Computed values

## orthorhombic Mg2CdTe3 (Imm2), temperature: 600, bands: hse06, carriers: electrons, doping: 19
strained cells' stresses (r2SCAN+rVV10) results
longitudinal elastic modulus (AMSET input): 57 GPa

## MnFe8 (I4/mmm), (411) surface
DFT-r2SCAN results
surface energy σ: 2.50 J/m2

## orthorhombic YIrGe (Pnma)
r2SCAN with spin-orbit coupling results
E_inv (r2SCAN, negative for inverted bands): 0.21 eV

## Tb2Rh4Ga3 (Cmce)
a learned potential, Reuss's bound at 300 K, on a structure that the potential relaxed and DFT didn't results
bulk modulus in the Reuss approximation at 300 K computed with a machine-learned force field: 139.7 GPa

## orthorhombic Ca3La3Pt4 (Amm2)
the bands' velocities (r2SCAN, with PBEsol's spin-orbit correction) results
Drude plasma frequency from r2SCAN, SOC-corrected where applicable: 2.10 eV

## monoclinic Ge2AsTe4 (C2/m)
r2SCAN+rVV10 results
calculated band-gap energy: 0.00 eV

## SrSiO3 (P-1)
PBE0 results
net magnetization: 0.00 μB per atom

## Ba2AmHfO6 (P4/mmm)
DFT-r2SCAN results
mean atomic volume: 15.8 Å³/atom

## hexagonal CaRh6Si3As (P-6m2)
DFT-r2SCAN results
net magnetization: 0.00 μB per atom

## tetragonal Ga2BiSb (I-42d)
Meep, on r2SCAN+rVV10 results
ER of the wire-grid polarizer (WGP) at 193 nm: 10.1 dB
WGP transmittance at 193 nm: 28 %

## Cs2Fe2ZrMo6O24 (P-1)
r2SCAN+U results
mean atomic volume: 17.4 Å³/atom

## tetragonal Ga2TeSe2 (I4_1md)
r2SCANh results
static k value: 8.5